Simulation summary

* C₄H₆N₂S₂Pb [Pmmn]: SevenNet-0+D3(BJ) (machine-learned potential) (remark: without LO-TO splitting) highest Γ-point phonon frequency 3154 cm^-1